First-principles data

CaLa2Zr [P-3m1, #164] / GGA-PBE / lattice constant a 3.583 Å / unit-cell edge length c 12.21 Å / ρ 5.005 g/cm3 / nearest-neighbor distance averaged over all atoms 3.440 Å
TiNbCl6 [Fm-3m, #225], at 4 GPa / GGA-PBEsol / lattice constant a 9.336 Å / ρ 2.885 g/cm3 / nearest-neighbor distance averaged over all atoms 2.320 Å / min. Cl–1NN distance 2.315 Å / longest Cl bond length in the first coordination shell 2.353 Å / change in cell volume -5.744 %